Simulation summary

[r2SCAN] orthorhombic MgCoAl4 [Pmma]: bulk modulus B = 94 GPa